Calculated properties

Crystal, Symmetry, System, Method, Remark, Result
"alpha-cristobalite SiO2 (101) surface, single silanol coverage 4.9 /nm²", -, "reaction O-AlMeCl* + NH3 → O-AlCl(NH2)* + CH4 (co-reactant's ligand exchange; following O-H* + AlMe2Cl → O-AlMeCl* + CH4; the grafted Al is bonded to one O and one OH of the surface), 1.63 nm² cell", r2SCAN+rVV10, not checked against measurements, "adsorption energy prior to reaction, negative for binding -1.26 eV; reaction energy after desorption of the gaseous product, relative to the separated reactants -0.89 eV; energy of the separated products relative to the separated reactants, at the best site found -1.11 eV; energy of reaction from isolated reactants to adsorbed products, before any product desorbs -1.06 eV; desorption energy of the gas-phase product 0.17 eV"
the reaction cyclo[SiSiSi]* → SiSiSi* on Ru(0001), -, -, harmonic transition-state theory on RPBE//rev-vdW-DF2, an adsorbate's atoms are at most weakly bonded to each other, "base-10 logarithm of the forward reaction rate constant in s⁻¹ at 200 °C 8.2; base-10 logarithm of the forward reaction rate constant in s⁻¹ at 300 °C 9.0; base-10 logarithm of the forward reaction rate constant in s⁻¹ at 400 °C 9.6; log10(k_−1/s⁻¹), reverse step, T = 300 °C 11.2"
bixbyite In2O3, Ia-3, "Mg on In's site next to a vacancy of O, charge +2, spin 1/2, on the In site with 6 O at a mean 2.19 Å, about C1 symmetry, nucleus: In with 6 O at 2.15 to 2.26 Å, 2.26 Å from the atom with the most spin", r2SCAN on HSE06 geometries, -, ¹¹⁵In nuclear quadrupole coupling constant 134 MHz; site spin magnetisation (Voronoi-cell integration) -0.004 electrons
InGaZnO4 in a low-density amorphous state at 5.53 g/cm³, -, "O atom (bonded to 1 In and 2 Zn; 3.78 Å from the defect) at interstitial H (charge +1; as a hydroxyl; nearest metals Zn at 2.5 Å, Zn at 2.5 Å, In at 2.8 Å, Zn at 3.4 Å and In at 3.5 Å)", LAK on r2SCAN geometries, such values missed their lab check; a learned potential made the glass, NQCC C_Q for ¹⁷O 4.35 MHz
amorphous indium-zinc oxide (2:1 In:Zn), -, "O atom (bonded to 3 In and 1 Zn; 3.30 Å from the defect) at an O vacancy holding one H (charge +1; as H on metal; the missing O was bonded to 3 In and 1 Zn; nearest metals Zn at 2.2 Å, In at 2.2 Å, In at 2.3 Å, In at 2.3 Å and Zn at 3.4 Å)", r2SCAN meta-GGA, such values missed their lab check; a learned potential made the glass, NQCC C_Q for ¹⁷O 2.74 MHz; asymmetry parameter of the nuclear quadrupole interaction 0.83
electron-attachment-induced cleavage of vapor-phase InH2(OH2) into neutral InH(OH2) and the atomic hydrogen anion, -, -, ωB97M-V//ωB97X-D3(BJ), not checked against measurements, reaction threshold energy from thermochemistry at 0 K 0.78 eV
Σ67 (972)[-111] symmetric tilt grain boundary in fcc Al, -, -, LAK + Landauer transport, the same calculation in r2SCAN missed its lab check, "AR 0.388 fΩ m²; mean probability of electron backscattering at the interface 34.4 %; area-normalised Landauer conductance, G/A 0.8870 ×10¹⁵ S/m²"
β-gallium oxide, C2/m, "N–F defect pair (N_O–F_O), charge +1, spin 1/2, on the O site with 3 Ga at a mean 1.91 Å and the O site with 3 Ga at a mean 1.87 Å, about C1 symmetry, nucleus: Ga with 3 O at 1.83 to 1.86 Å and 1 N at 1.89 Å, 1.89 Å from the atom with the most spin", HSE06 hybrid DFT, the isotropic part lacks core polarization, A_iso(⁶⁹Ga) -118 MHz; ⁶⁹Ga anisotropic hyperfine parameter b (A∥ = a + 2b) 2.86 MHz
amorphous In-Ga-Zn-O (In:Ga:Zn = 3:1:1), -, "Zn atom (bonded to 4 O and 1 H; to 4 O without the defect; 1.85 Å from the defect) at interstitial H (charge -1; as H on metal; nearest metals In at 1.8 Å, Zn at 1.9 Å, Ga at 2.7 Å, In at 2.9 Å and In at 3.3 Å)", r2SCAN meta-GGA, "not checked against measurements; a learned potential made the glass; usually not the lowest form at this charge; without the cell's charged background, about 0.2 eV higher per unit of positive charge; with the core hole its sign may differ", initial-state chemical shift of the Zn 1s binding energy from its mean in the defect-free film -0.03 eV; initial-state Zn 1s core-level binding energy shift relative to the same atom in the defect-free structure -0.05 eV
fluorinated (-111) surface of monoclinic ZrO2 with 18.0 F atoms per nm², -, "etch step *ZrF5 + *O + HF(g) + H2O(g) → *ZrF5-F + *O-H + H2O(g) (HF splitting its H-F bond over ZrF5 and O, with H2O as the proton's relay), 1.33 nm² cell", r2SCAN+rVV10, "other bonds change too; the product isn't quite the equation's; the surface is metastable, as it has a lower form", ZPVE correction to ΔE_rxn (separated products relative to separated reactants) 0.12 eV
substitution step from [As(OH)3] + H3PO4 to [As(H2PO4)(OH)2] + H2O in water, -, "ligand, in any protonation state: phosphate", ωB97M-V/SMD//B3LYP-D4 with no outer waters, "not checked against measurements, and ωB97M-V/SMD's mean absolute error on binding constants is 8.1 log units", log K at 25 °C 0.2; standard reaction Gibbs energy at 25 °C -1.4 kJ mol⁻¹
Mo3Si(110) slab with one Ru atom substituted at the Mo site 4.1 Å below its Si-terminated surface, -, -, rev-vdW-DF2, this method missed its lab check on pure metals, Ru-for-Mo substitution energy vs. solid ruthenium and molybdenum 0.47 eV
perovskite BaTiO3 supercell of 8 formula units with 1 Ti replaced by Y and another 1 by Nb, -, "lowest arrangement found, stress-free, space group Cm", r2SCAN+rVV10, not checked against measurements, average Ba bond length 2.873 Å; smallest nearest-neighbor distance around Ba 2.752 Å; Ba-site ECoN 11.7; maximum deviation of barium from its ideal crystallographic position 0.17 Å; average Ti bond length 1.919 Å; smallest nearest-neighbor distance around Ti 1.806 Å
silicon (Si), -, "diffusion of interstitial Cu, path: the lowest for long-range travel, charge +1", r2SCAN meta-GGA, this method missed its lab check, migration volume (positive if pressure raises the barrier) 3.8 Å^3; strain derivative of the migration barrier for biaxial strain in the (001) plane (tensile positive) -29 meV/%; strain derivative of the migration barrier for uniaxial stress along [110] (tensile strain positive) -14 meV/%
"F atom transfer from adsorbed SiF3 to the Si-terminated CoSi2(111) surface, leaving SiF2*", -, -, optB88-vdW//rev-vdW-DF2, the same calculation in rev-vdW-DF2 missed its lab check, transition-state energy relative to the adsorbed reactant 0.70 eV
(0001)-oriented wurtzite AlN between shorted (110)-oriented niobium electrodes, -, "8 cation planes thick, bcc Nb strained to fit the film, abrupt single-domain model, planes counted from the interface that the polarization points away from", r2SCAN+rVV10, not checked against measurements, Fermi-level density of states of cation layer 7 0.0041 per eV per cation; Fermi-level density of states of cation layer 8 0.023 per eV per cation